Computed values

| formula | space group | case | method | remark | surface formation energy [J m⁻²] | experiment |
|---|---|---|---|---|---|---|
| theta-Al2O3 | C2/m | (001) surface, 5.5 Å film | rigid-ion Morse (force field) | - | 1.91 | Al2O3 (phase not stated): mean surface energy 0.905 J/m² (polycrystal) |
| Nb2C | P-3m1, no. 164 | (10-10) surface plane, thickness t = 10.8 Å | MACE-MPA-0 (machine-learned potential) | - | 2.72 | - |
| LaRu2P2 | I4/mmm, no. 139 | (101) surface plane, thickness t = 7.5 Å | PBE+rVV10L | doubtful: it includes the strain energy of another functional's geometry | 1.77 | - |
| ordered PbS0.6Te0.4 | R-3m, no. 166 | (11-20) surface plane, thickness t = 4.3 Å | DFT (PBEsol) | - | 0.25 | - |
| PtPb4 | P4/nbm, no. 125 | (100) surface plane, thickness t = 6.7 Å | r2SCAN meta-GGA | doubtful: it includes the strain energy of another functional's geometry | 0.34 | - |
| AlB2-type MgB2 | P6/mmm, no. 191 | (11-20) surface plane, thickness t = 6.1 Å | vdW-DF-cx | doubtful: it includes the strain energy of another functional's geometry | 2.93 | - |
| InGaS3 | Cm, no. 8 | (010) surface plane, thickness t = 3.8 Å | PET-OMat-S (machine-learned potential) | - | 0.26 | - |
| TaWO4 | Cmmm, no. 65 | (100) surface plane, thickness t = 14.0 Å | DFT (PBEsol) | - | 1.46 | - |
| HfMoCN | P3m1, no. 156 | (11-20) surface plane, thickness t = 7.4 Å | SevenNet-l3i5 (machine-learned potential) | - | 2.11 | - |
| A-La2O3 | - | (11-20) surface plane, thickness t = 7.8 Å | SevenNet-0 (machine-learned potential) | - | 0.87 | - |
| Ru4Co3 | R-3m | (11-20) surface, 5.2 Å film | DFT (PBEsol) | - | 3.00 | - |
| CoNi2Si6 | Immm, no. 71 | (100) surface plane, thickness t = 7.6 Å | r2SCAN meta-GGA | - | 1.58 | - |